- an O vacancy with added S near the interface of amorphous HfO2 on amorphous In2O3, 5.4 Å into the amorphous HfO2 from interface 1: DFT-r2SCAN (remark: one site in one model; a metastable level in HSE06; the defect moves or rebonds away from this site; a nearby site is lower; a lower state of another sort isn't counted; includes a wider rearrangement of the stack; an unsure charge correction; its depth differs with its charge; the same calculation in HSE06 missed its lab check) E_t − E_v (+5/+4), a-In₂O₃ 0.43 eV